First-principles data

With derived from HSE06, and from the study of doping limits (r2SCAN, against HSE06's band edges), we obtain for Na₈Mg₉Al₆SiP₁₆ (space group No. 1) an energy difference between the n-type and p-type doping limits of 0.53 eV.
Calculations on Al5Si18C20PN4 (space group Pm) with derived from HSE06, and from the study of doping limits (r2SCAN, against HSE06's band edges) yield an energy difference between the n-type and p-type doping limits of 0.70 eV.